Computed values

| crystal | case | method | remark | NQCC C_Q for ¹⁷O [MHz] | EFG asymmetry parameter η |
|---|---|---|---|---|---|
| non-crystalline InGaZnO4 formed by cooling at 3 kelvin per picosecond | O atom (bonded to 1 In, 1 Ga and 2 Zn at 1.98 to 2.23 Å), defect-free, melt-quenched sample 1 | DFT-r2SCAN | such values missed their lab check; a learned potential made the glass | -2.29 | 0.53 |